Compound; System; Functional; Remark; Result
α-cristobalite SiO2(101) with 4.9 single silanols per nm²; etch step (*O)Si(CH3)3 + HF(g) + NH3(g) → *OH + NH3(g) + SiF(CH3)3(g) (HF breaking the last Si-O back bond, with NH3 as the proton's relay), 1.63 nm² cell; rev-vdW-DF2//r2SCAN+rVV10; not checked against measurements; "co-adsorption energy of both molecules before reaction (negative if bound) -1.56 eV; reaction energy (from the separated reactants to the separated products, at the best site found) -0.13 eV"
fully CH3-capped Si(111) (1:1 ratio of CH3 to top-layer Si); etch step (*Si)3Si(CH3) + H2O(g) + H2O(g) → (*Si)3Si(OH) + CH4(g) + H2O(g) (H2O replacing CH3, with a second H2O as the proton's relay), 1.15 nm² cell; HSE06-D3(BJ)//r2SCAN+rVV10 with a ωB97M-V cluster correction; not checked against measurements; "co-adsorption energy of both molecules before reaction (negative if bound) -0.42 eV; reaction energy (from the separated reactants to the separated products) -0.88 eV; reaction energy (from the separated reactants to the adsorbed products, before desorption) -1.24 eV; desorption energy of both gaseous products 0.37 eV"